Crystal; Case; Method; min. d(N–W), adsorbate N to surface W [Å]; Largest change in C–N bond distance upon adsorption [Å]; Largest change in C–H bond distance upon adsorption [Å]
NEt3 adsorbed on bare W(110); molecularly adsorbed at 0.88 per nm²; r2SCAN+rVV10; 2.49; 0.037; 0.018